Simulation summary

compound & symmetry & theory & result \\
\hline
orthorhombic In2Pt3Si & Cmcm, orthorhombic & DFT (r2SCAN) & states at the Fermi level per eV per atom of its element (Pt 5d) 0.18; states at the Fermi level per eV per atom of its element (In 5s) 0.062; states at the Fermi level per eV per atom of its element (In 5p) 0.29; states at the Fermi level per eV per atom of its element (Si 3p) 0.27 \\
MgZr6Bi & Amm2 & DFT (r2SCAN) & states at the Fermi level per eV per atom of its element (Zr 4d) 1.04; states at the Fermi level per eV per atom of its element (Bi 6s) 0.019; states at the Fermi level per eV per atom of its element (Bi 6p) 0.14 \\